Task: estimate the GGA-PBEsol result for CsKSe in P4_2/mmc, no. 131.
Answer: elastic stiffness c13 9.83 GPa, elastic stiffness c33 25.76 GPa, elastic stiffness c44 3.22 GPa, VRH Poisson's ratio 0.352, polycrystalline longitudinal sound velocity 2.604 km s⁻¹ and aggregate shear-wave velocity VS 1.245 km s⁻¹

Q: What does GGA-PBEsol give for Ga2N4SnZn in I-4, no. 82?
A: The elastic stiffness c13 is 135.4 GPa, the elastic stiffness c33 is 228.0 GPa, the elastic stiffness c44 is 122.7 GPa, the VRH Poisson's ratio is 0.285, the polycrystalline longitudinal sound velocity is 6.632 km s⁻¹ and the aggregate shear-wave velocity VS is 3.638 km s⁻¹.

Q: What does GGA-PBEsol give for Cu3Ti5 in P-4m2, no. 115?
A: The elastic stiffness c13 is 76.98 GPa, the elastic stiffness c33 is 264.7 GPa, the elastic stiffness c44 is 47.29 GPa, the largest on-site spin moment is 0.280 μB, the VRH Poisson's ratio is 0.306 and the polycrystalline longitudinal sound velocity is 5.862 km s⁻¹.

Q: What does GGA-PBEsol give for Ba2Cl6RbTl in R3, no. 146?
A: The elastic stiffness c13 is 14.65 GPa, the elastic stiffness c33 is 17.08 GPa, the elastic stiffness c44 is 6.18 GPa, the VRH Poisson's ratio is 0.373, the polycrystalline longitudinal sound velocity is 2.655 km s⁻¹ and the aggregate shear-wave velocity VS is 1.196 km s⁻¹.